Q: What does r2SCAN meta-GGA give for an O atom (bonded to 2 Ga and 1 Zn; 3.05 Å from the defect) at interstitial H (charge +1; as a hydroxyl; nearest metals Zn at 2.4 Å, Ga at 2.5 Å, Zn at 2.6 Å, Ga at 2.6 Å and Zn at 2.8 Å) in amorphous Ga-Zn oxide (Ga:Zn = 1:5) (remark: such values missed their lab check; a learned potential made the glass)?
A: The ¹⁷O quadrupolar coupling constant C_Q is 5.00 MHz and the asymmetry parameter η of the electric field gradient tensor is 0.58.

Q: What does HSE06 on r2SCAN geometries give for an O atom (bonded to 2 Ga and 2 Zn; 2.71 Å from the defect) at interstitial H (charge +1; as a hydroxyl; nearest metals Ga at 2.2 Å, Ga at 2.4 Å, Zn at 2.5 Å, In at 3.0 Å and In at 3.0 Å) in amorphous 3:2:1 indium-gallium-zinc oxide (remark: such values missed their lab check; a learned potential made the glass)?
A: The ¹⁷O quadrupolar coupling constant C_Q is 3.65 MHz.

Q: What does LAK on r2SCAN geometries give for an O atom (bonded to 3 Ga; 2.55 Å from the defect) at an O vacancy holding one H (charge +1; as H on metal; the missing O was bonded to 1 In and 2 Ga; nearest metals Ga at 1.7 Å, In at 2.2 Å, Ga at 2.8 Å, Ga at 3.0 Å and Ga at 3.3 Å) in In-Ga-O in the amorphous phase (In:Ga at. ratio 1:5) (remark: such values missed their lab check; a learned potential made the glass; includes a lasting rearrangement of the glass)?
A: The ¹⁷O quadrupolar coupling constant C_Q is 4.49 MHz.

Task: estimate the r2SCAN meta-GGA result for an O atom (bonded to 3 In; to 4 In without the defect; 3.30 Å from the defect) at an O vacancy (charge +2; the missing O was bonded to 2 In and 1 Zn; nearest metals Zn at 2.1 Å, In at 2.5 Å, In at 2.5 Å, Zn at 2.6 Å and In at 3.4 Å) in amorphous In-Zn oxide (In:Zn = 5:1) (remark: such values missed their lab check; a learned potential made the glass).
Answer: ¹⁷O quadrupolar coupling constant C_Q 5.75 MHz and asymmetry parameter η of the electric field gradient tensor 0.36

Task: estimate the LAK on r2SCAN geometries result for an O atom (bonded to 3 In and 1 Zn; 3.05 Å from the defect) at an O vacancy with one H 4.1 Å away (charge -1; as H on metal; the missing O was bonded to 3 In and 1 Ga; the metals nearest to the vacant site are In at 1.6 Å, In at 1.7 Å, In at 2.5 Å, In at 3.3 Å and In at 3.4 Å) in amorphous In-Ga-Zn oxide (In:Ga:Zn = 4:1:1) (remark: such values missed their lab check; a learned potential made the glass; it may ionize in a larger cell; metals trap two of the electrons, and in HSE06 such forms are almost never as stable as charge +1).
Answer: ¹⁷O quadrupolar coupling constant C_Q -2.20 MHz

Q: What does HSE06 on r2SCAN geometries give for an O atom (bonded to 1 In and 2 Zn; 3.79 Å from the defect) at interstitial H (charge -1; as H on metal; nearest metals Zn at 1.6 Å, Zn at 1.7 Å, In at 2.9 Å, In at 3.3 Å and Zn at 3.6 Å) in amorphous In-Zn oxide (In:Zn = 2:1) (remark: such values missed their lab check; a learned potential made the glass; usually not the lowest form at this charge; includes a lasting rearrangement of the glass; the sign means little, as η is near 1)?
A: The ¹⁷O quadrupolar coupling constant C_Q is -2.70 MHz.

Task: estimate the HSE06 on r2SCAN geometries result for an O atom (bonded to 2 In and 1 Ga at 1.83 to 2.19 Å) in amorphous 2:3:1 indium-gallium-zinc oxide (defect-free, melt-quenched sample 3) (remark: such values missed their lab check; a learned potential made the glass).
Answer: ¹⁷O quadrupolar coupling constant C_Q -2.20 MHz

Task: estimate the LAK on r2SCAN geometries result for an O atom (bonded to 3 Ga; 2.80 Å from the defect) at interstitial H (charge -1; as a hydroxyl; nearest metals Ga at 2.4 Å, Ga at 2.4 Å, Ga at 2.5 Å, Ga at 3.0 Å and Ga at 3.2 Å) in Ga2O3 in the amorphous phase (remark: such values missed their lab check; a learned potential made the glass; metals trap two of the electrons).
Answer: ¹⁷O quadrupolar coupling constant C_Q 5.19 MHz

Task: estimate the HSE06 on r2SCAN geometries result for an O atom (bonded to 4 In at 2.09 to 2.35 Å) in amorphous 10:1:1 indium-gallium-zinc oxide (defect-free, melt-quenched sample 6) (remark: such values missed their lab check; a learned potential made the glass).
Answer: ¹⁷O quadrupolar coupling constant C_Q -3.01 MHz

Task: estimate the HSE06 on r2SCAN geometries result for an O atom (bonded to 1 In, 1 Ga and 2 Zn at 1.95 to 2.26 Å) in amorphous 2:1:3 indium-gallium-zinc oxide (defect-free, melt-quenched sample 5) (remark: such values missed their lab check; a learned potential made the glass).
Answer: ¹⁷O quadrupolar coupling constant C_Q 2.49 MHz

Q: What does HSE06 on r2SCAN geometries give for an O atom (neighbours Ga at 1.98 Å (which has 4 O), In at 2.05 Å (4 O), In at 2.06 Å (5 O), Zn at 2.11 Å (4 O); 1.87 Å from the defect) at an O vacancy (charge +2; the missing O was bonded to 3 In and 1 Zn; nearest metals Zn at 2.1 Å, In at 2.3 Å, In at 2.4 Å, In at 2.6 Å and Ga at 3.8 Å) in amorphous 3:1:1 indium-gallium-zinc oxide (remark: such values missed their lab check; a learned potential made the glass)?
A: The ¹⁷O quadrupolar coupling constant C_Q is -2.28 MHz and the asymmetry parameter η of the electric field gradient tensor is 0.58.

Q: What does r2SCAN meta-GGA give for an O atom (bonded to 1 In and 3 Ga; 2.83 Å from the defect) at an O vacancy holding two H (charge 0; as two H on metals; the missing O was bonded to 3 Ga and 1 Zn; nearest metals Ga at 1.7 Å, Ga at 2.0 Å, Ga at 2.4 Å, Zn at 2.7 Å and Ga at 3.5 Å) in amorphous In-Ga-Zn oxide (In:Ga:Zn = 1:4:1) (remark: such values missed their lab check; a learned potential made the glass)?
A: The ¹⁷O quadrupolar coupling constant C_Q is 1.95 MHz and the asymmetry parameter η of the electric field gradient tensor is 0.41.

Q: What does LAK on r2SCAN geometries give for an O atom (bonded to 1 In and 3 Zn; 3.47 Å from the defect) at two interstitial H from a split H2 (charge 0; as one H on metal and a hydroxyl; the metals nearest to either H are Zn at 1.7 Å, Zn at 1.7 Å, Zn at 2.3 Å, Zn at 2.4 Å and Zn at 2.6 Å) in In-Zn-O in the amorphous phase (In:Zn at. ratio 1:5) (remark: such values missed their lab check; a learned potential made the glass)?
A: The ¹⁷O quadrupolar coupling constant C_Q is -2.62 MHz.

Q: What does r2SCAN meta-GGA give for an O atom (bonded to 4 Zn; 3.57 Å from the defect) at an O vacancy holding two H (charge 0; as two H on metals; the missing O was bonded to 3 In and 1 Zn; nearest metals Zn at 2.3 Å, In at 2.3 Å, In at 2.4 Å, In at 2.5 Å and In at 3.0 Å) in amorphous 1:3:6 indium-gallium-zinc oxide (remark: such values missed their lab check; a learned potential made the glass; the sign means little, as η is near 1)?
A: The ¹⁷O quadrupolar coupling constant C_Q is 2.14 MHz and the asymmetry parameter η of the electric field gradient tensor is 0.96.

Task: estimate the HSE06 on r2SCAN geometries result for an O atom (bonded to 3 In and 1 Zn; 3.32 Å from the defect) at an O vacancy with one H 2.5 Å away (charge -1; as H on metal; the missing O was bonded to 2 In, 1 Ga and 1 Zn; the metals nearest to the vacant site are In at 1.8 Å, In at 1.9 Å, In at 2.7 Å, In at 3.3 Å and Ga at 3.6 Å) in amorphous 5:1:3 indium-gallium-zinc oxide (remark: such values missed their lab check; a learned potential made the glass; it may ionize in a larger cell; metals trap two of the electrons, and in HSE06 such forms are almost never as stable as charge +1).
Answer: ¹⁷O quadrupolar coupling constant C_Q -1.96 MHz

Q: What does LAK on r2SCAN geometries give for an O atom (bonded to 3 Zn; 3.15 Å from the defect) at an O vacancy (charge 0; the missing O was bonded to 1 Ga and 2 Zn; nearest metals Ga at 1.5 Å, Zn at 1.6 Å, Zn at 1.8 Å, Zn at 2.9 Å and Zn at 3.8 Å) in amorphous Ga-Zn oxide (Ga:Zn = 1:1) (remark: such values missed their lab check; a learned potential made the glass)?
A: The ¹⁷O quadrupolar coupling constant C_Q is 5.01 MHz.

Task: estimate the HSE06 on r2SCAN geometries result for an O atom (bonded to 3 In and 1 Zn; 3.17 Å from the defect) at an O vacancy holding one H (charge -1; as H on metal; the missing O was bonded to 1 In, 1 Ga and 2 Zn; nearest metals Ga at 1.7 Å, Zn at 1.9 Å, Zn at 1.9 Å, In at 2.6 Å and Ga at 3.2 Å) in amorphous 4:2:3 indium-gallium-zinc oxide (remark: such values missed their lab check; a learned potential made the glass; metals trap two of the electrons, and in HSE06 such forms are almost never as stable as charge +1).
Answer: ¹⁷O quadrupolar coupling constant C_Q 3.14 MHz

Q: What does r2SCAN meta-GGA give for an O atom (bonded to 2 In and 1 Ga at 1.93 to 2.17 Å) in In-Ga-O in the amorphous phase (In:Ga at. ratio 1:1) (defect-free, melt-quenched sample 7) (remark: such values missed their lab check; a learned potential made the glass)?
A: The ¹⁷O quadrupolar coupling constant C_Q is 6.02 MHz and the asymmetry parameter η of the electric field gradient tensor is 0.47.

Task: estimate the HSE06 on r2SCAN geometries result for an O atom (bonded to 2 In and 2 Zn; 3.46 Å from the defect) at interstitial H (charge -1; as a hydroxyl; nearest metals In at 2.4 Å, Zn at 2.5 Å, Zn at 2.5 Å, In at 2.6 Å and Zn at 3.4 Å) in In-Zn-O in the amorphous phase (In:Zn at. ratio 1:2) (remark: such values missed their lab check; a learned potential made the glass; it may ionize in a larger cell; metals trap two of the electrons, and in HSE06 such forms are almost never as stable as charge +1).
Answer: ¹⁷O quadrupolar coupling constant C_Q -1.35 MHz

Task: estimate the HSE06 on r2SCAN geometries result for an O atom (bonded to 1 Ga and 3 Zn; 3.93 Å from the defect) at an O vacancy with one H 2.8 Å away (charge -1; as H on metal; the missing O was bonded to 3 Ga; the metals nearest to the vacant site are Ga at 1.5 Å, Ga at 1.6 Å, Ga at 2.5 Å, Zn at 3.3 Å and Zn at 3.7 Å) in Ga-Zn-O in the amorphous phase (Ga:Zn at. ratio 1:2) (remark: such values missed their lab check; a learned potential made the glass; metals trap two of the electrons, and in HSE06 such forms are almost never as stable as charge +1).
Answer: ¹⁷O quadrupolar coupling constant C_Q -2.49 MHz

Q: What does r2SCAN meta-GGA give for an O atom (bonded to 3 Ga at 1.89 to 1.92 Å) in amorphous 1:2:1 indium-gallium-zinc oxide (defect-free, melt-quenched sample 5) (remark: such values missed their lab check; a learned potential made the glass)?
A: The ¹⁷O quadrupolar coupling constant C_Q is 5.78 MHz and the asymmetry parameter η of the electric field gradient tensor is 0.62.

Task: estimate the LAK on r2SCAN geometries result for an O atom (bonded to 3 In; 1.64 Å from the defect) at interstitial H (charge -1; as a hydroxyl; nearest metals Zn at 2.4 Å, Zn at 2.5 Å, In at 2.7 Å, In at 2.9 Å and In at 3.0 Å) in amorphous 2:1:2 indium-gallium-zinc oxide (remark: such values missed their lab check; a learned potential made the glass; it may ionize in a larger cell; metals trap two of the electrons, and in HSE06 such forms are almost never as stable as charge +1; includes a lasting rearrangement of the glass).
Answer: ¹⁷O quadrupolar coupling constant C_Q 3.43 MHz

Q: What does LAK on r2SCAN geometries give for an O atom (bonded to 4 Ga; 3.84 Å from the defect) at interstitial H (charge -1; as a hydroxyl; nearest metals Zn at 2.3 Å, Ga at 2.3 Å, Ga at 2.4 Å, Ga at 2.7 Å and Ga at 3.0 Å) in Ga-Zn-O in the amorphous phase (Ga:Zn at. ratio 5:1) (remark: such values missed their lab check; a learned potential made the glass; metals trap two of the electrons; includes a lasting rearrangement of the glass)?
A: The ¹⁷O quadrupolar coupling constant C_Q is 2.02 MHz.

Task: estimate the r2SCAN meta-GGA result for an O atom (bonded to 2 In and 1 Ga at 1.84 to 2.25 Å) in amorphous In-Ga oxide (In:Ga = 3:1) (defect-free, quenched sample 6) (remark: such values missed their lab check; a learned potential made the glass).
Answer: ¹⁷O quadrupolar coupling constant C_Q 4.39 MHz and asymmetry parameter η of the electric field gradient tensor 0.63